Calculated properties

We ran one-shot HSE06 on r²SCAN+rVV10 orbitals and geometries on a free-standing (101) film of 6 cation layers cut from tetragonal (P42/nmc) ZrO2 (indexed on a 3.6 × 3.6 × 5.2 Å cell, with 2 H2O taken up on each face, doped with 2 N for O and 1 O vacancy per 45 Å² cell, dopants in the second cation layer) (remark: the same calculation in r2SCAN+rVV10 missed its lab check; includes a lasting rearrangement of the host) and found that its segregation energy relative to the middle of the film (negative if favorable) is -0.356 eV per N.
When a free-standing (001) film of 6 cation layers cut from polar orthorhombic (Pca21) HfO2 (polar axis c, 1×2 cell, with 2 × (OH⁻ added on the positive face and H⁺ added on the negative face), doped with 2 N for O and 1 O vacancy per 52 Å² cell, dopants in the outermost cation layer at the polarization's positive face) is calculated with one-shot HSE06 on r²SCAN+rVV10 orbitals and geometries (remark: the same calculation in r2SCAN+rVV10 missed its lab check; includes a lasting rearrangement of the host; the doped film is only metastable with the dopants in the middle; includes a rearrangement of a face with the dopants in the middle), the segregation energy relative to the middle of the film (negative if favorable) is -0.768 eV per N.